Computed values

Calculations on H interstitial in an amorphous In-Ga mixed oxide (In:Ga = 3:1 by moles of metal) (structure 4, 180 atoms per cell) with DD-PBE0 + transition-state theory with r2SCAN prefactors (remark: a learned potential made the glass; the activation energy is too high, to judge by measurements) yield a diffusion activation energy of the defect (charge state +1, 100–400 °C) of 0.98 eV and a log10 of the frequency factor D0 for diffusion in cm²/s, charge +1, 100–400 °C of -2.1.

With DD-PBE0 + transition-state theory with r2SCAN prefactors, we obtain for an O vacancy in amorphous InGaZnO4 of low density (4.75 g/cm³) (168-atom sample no. 2) (remark: a learned potential made the glass; not checked against measurements; the highest saddle's energy is only estimated) a diffusion activation energy of the defect (charge state +2, 100–400 °C) of 1.97 eV and a log10 of the frequency factor D0 for diffusion in cm²/s, charge +2, 100–400 °C of 0.0.

With HSE06 + transition-state theory with r2SCAN prefactors, we obtain for oxygen vacancy in amorphous indium–zinc oxide (In:Zn atomic ratio 5:1) (structure 1, 174 atoms per cell) (remark: a learned potential made the glass; not checked against measurements) a diffusion activation energy of the defect (charge state +2, 100–400 °C) of 1.21 eV and a log10 of the frequency factor D0 for diffusion in cm²/s, charge +2, 100–400 °C of -1.7.

With HSE06 + transition-state theory with r2SCAN prefactors, we obtain for hydrogen interstitial (H_i) in a-In-Ga-Zn-O with In:Ga:Zn = 3:1:1 (structure 5, 168 atoms per cell) (remark: a learned potential made the glass; the activation energy is too high, to judge by measurements) a diffusion activation energy of the defect (charge state +1, 100–400 °C) of 1.30 eV and a log10 of the frequency factor D0 for diffusion in cm²/s, charge +1, 100–400 °C of -0.6.